DFT results

According to r2SCAN, monoclinic NbTiBi2NdO9 [P21] (remark: 4f moments left out) has a net magnetic moment μ of 0.00 μB/atom.

According to r2SCAN, tetragonal InCu2Hf2 [P42/mnm] has an E_f of -0.28 eV atom⁻¹.

According to the study of adsorption in HSE06 (starting from r²SCAN+rVV10's structures), the orthorhombic Ag2BaSiS4(010) surface [I222] has a HSE06-calculated oxygen adsorption energy ΔE_O of 1.41 eV, a HSE06-calculated sulfur adsorption energy ΔE_S of 0.68 eV and a difference in adsorption energies (O minus S) at the HSE06 level of 0.73 eV.

At the r²SCAN+rVV10 level, orthorhombic Ho3AsS2 [Immm] (remark: 98% if the elements aren't told apart) shows a surface area fraction of the dominant form on the equilibrium crystal shape of 66 %.